DFT results

BN (F-43m), C on B's site next to a vacancy of B, charge 0, spin 1, about Cs symmetry by hybrid DFT (HSE06) => net spin on all the B atoms -0.03 electrons, net spin on all the C atoms 0.00 electrons, net spin on all the N atoms 2.03 electrons
hafnium(IV) silicate (HfSiO$_4$) (I4$_1$/amd, #141), boron–nitrogen complex (B$_{\mathrm{Si}}$–N$_{\mathrm{O}}$), q = -1, S = 1/2, approximate Cs symmetry by PBEsol on HSE06 geometries => net spin on all the B atoms 0.00 electrons, net spin on all the Hf atoms 0.01 electrons, net spin on all the N atoms 0.80 electrons, net spin on all the O atoms 0.19 electrons, net spin on all the Si atoms 0.00 electrons